(001) K2Ra2BaO4 surface (space group C2/m)
functional: r²SCAN
χ (semilocal DFT): 0.61 eV
ionization potential (semilocal DFT): 2.18 eV

Ti5N4 (space group P-3m1), (10-13) surface
functional: r²SCAN
vacuum work function: 3.2 eV

Sr6O5 (space group P-1)
functional: r²SCAN+rVV10
theoretical energy band gap: 0.0 eV

NaTl2Ba(BO3)3 (space group R3)
functional: r²SCAN
ρ_calc: 6.22 g/cm3
ΔE vs. competing phases: 47 meV/atom
cohesive energy (E_coh): 5.29 eV atom⁻¹

IrCuGe2 (space group Pnnm)
functional: r²SCAN
theoretical energy band gap: 0.0 eV

Hf2Te (space group P4/nmm)
functional: r²SCAN+D3
magnetic moment: 0.0 Bohr magnetons per atom

Li2Ti5B12 (space group R-3m)
functional: r²SCAN+rVV10
volume per atom: 9 Å^3/atom

(10-12) Hf3GeN2 surface (space group P63/mmc)
functional: r²SCAN
vacuum work function: 3.7 eV

Zr4Mo3C2N2 (space group I4/mmm)
functional: r²SCAN
magnetic moment: 0.0 Bohr magnetons per atom

(111) Li2NiGe surface (space group F-43m), slab: large
functional: BEEF-vdW, on RPBE's structures
E_ads(H) from BEEF-vdW: -0.26 eV
E_ads(N) from BEEF-vdW: 0.38 eV
difference in adsorption energies ΔE_ads(H) − ΔE_ads(N) at the BEEF-vdW level: -0.64 eV

beta-SiB3, point defect H_i
functional: r²SCAN, against HSE06's band edges
donor level below the CBM: 0.48 eV
acceptor transition level relative to the valence band maximum: 1.70 eV
deepest defect transition level, from the nearer of the VBM and CBM: 0.48 eV
formation energy of H_i⁺ at the VBM relative to H2 gas: 0.33 eV

Ga9Ge2SiBiAs5 (space group Cm), (100) surface
functional: r²SCAN
adsorption energy of the undissociated H2O molecule with the r²SCAN meta-GGA: -0.67 eV

(0001) Ti11Ta9Ge6C16As2 surface (space group R-3m), slab: large
functional: r²SCAN
r²SCAN adsorption energy of F: -0.56 eV

Ti2HgO (space group R-3m)
functional: r²SCAN
cohesive energy (E_coh): 4.54 eV atom⁻¹
density of states at the Fermi level: 0.385 per eV per atom

W4GaB4 (space group Immm)
functional: GGA-PBEsol
ρ_calc: 14.65 g/cm3
ΔE vs. competing phases: 99 meV/atom
density of states at the Fermi level: 0.29 per eV per atom

Li2Ni2B (space group Pbam)
functional: r²SCAN
crystal elongation from the Wulff construction: 1.03
particle flatness (Wulff model): 1.85
area fraction of the dominant facet family in the Wulff shape: 41 %
weighted surface energy of the Wulff shape: 1.40 J/m²
energy of formation of a 5 nm nanocrystal: -0.076 eV atom⁻¹
sphericity (Wulff construction): 0.88